Computed values

Hf4S2Se3Te3 (space group P3m1), Nb substituting for Hf (site 3 of 4), 1 in 12 | MACE-MPA-0 (machine-learned potential) (remark: doubtful: it includes the strain energy of another functional's geometry) | ΔE$_{sub}$ 1.52 eV
CaBe2Ge2 (space group P4/nmm), neutral Be vacancy (4-fold site), 30-atom cell, from the pure elements | DFT-PBEsol | defect formation enthalpy ΔH$_{f}$ 0.90 eV
InGaN2 (space group R3m), (11-20) surface, 5.1 Å film | DFT (r2SCAN) | VBM depth below vacuum 5.31 eV
LaIn$_{3}$, (111)-oriented film, approximately 8 Å thick, with Pb on the outermost In sites | DFT-PBEsol | electronic DOS in a window of about ±0.2 eV centered on the Fermi energy 0.498 states/eV per atom